Simulation summary

r2SCAN gives the (110) surface of Heusler Co2TiSn (space group Fm-3m) (ending in Co2TiSn over Co2TiSn) a surface energy of 2.01 J/m².
r2SCAN gives the orthorhombic TaCoGe(100) surface (space group Pnma, #62) (Ta termination above Co) a surface energy of 2.66 J/m².